First-principles data

compound; space group; system; method; lattice thermal conductivity in its best direction at 300 K by the Boltzmann equation in PBEsol [W/(m K)]; mean lattice thermal conductivity with one isotope of each element at 300 K by the Boltzmann equation in PBEsol [W/(m K)]; share of the heat-carrying phonons' scattering that is by four-phonon collisions at 300 K by the Boltzmann equation in PBEsol [%]; free path beyond which half of the heat is carried at 300 K by the Boltzmann equation in PBEsol [nm]; lattice thermal conductivity along a at 300 K by the Boltzmann equation in PBEsol [W/(m K)]; lattice thermal conductivity along b at 300 K by the Boltzmann equation in PBEsol [W/(m K)]
trigonal ordered CuGa0.5Al0.5O2; #164; temperature: 300; DFT-PBEsol; 48.86; 37.13; 9.0; 137.2; 30.36; 30.36
stillwellite-type AsBBaO5; -; temperature: 300; DFT-PBEsol; 2.58; 1.41; 26.0; 2.8; 0.78; 0.78